Within revPBE, a (100)-oriented In3P2As surface (space group Imm2, No. 44) (6.3-Å-thick slab) is found to have an ionization potential of 5.0 eV.

low-temperature Mn4Al11 was studied in PBE, where its largest spin moment on one atom equals 0.770 μB.